Calculated properties

Within PBEsol, ZnInAsSe (R3m) is found to have a bulk modulus B$_{0}$ of 58 GPa.
Within PBEsol, zirconium disulfide (C2/m) is found to have an average volume per atom of 22.1 Å3/atom.
Within r2SCAN+D3(BJ), CoAsO$_{4}$ (C2/m) (under biaxial strain of -1.2% in the (100) plane) is found to have a unit cell dimension a of 10.26 Å, a unit cell dimension b of 2.790 Å, a c of 4.781 Å, a density ρ of 5.410 g cm⁻³, a mean NN distance of 1.839 Å and a shortest As–X distance (X in the first shell) of 1.798 Å.
Within PBEsol, W$_{2}$TiAl (P4$_{2}$/mmc) is found to have an elastic constant C$_{33}$ of 343.4 GPa, an elastic constant C$_{44}$ of 80.47 GPa, a Poisson's ratio from the Hill-averaged bulk and shear moduli of 0.314, a longitudinal wave velocity of the polycrystalline aggregate of 5.292 km s⁻¹, an aggregate shear-wave velocity V$_{S}$ of 2.756 km s⁻¹ and a θ$_{D}$ from elastic constants of 369.9 K.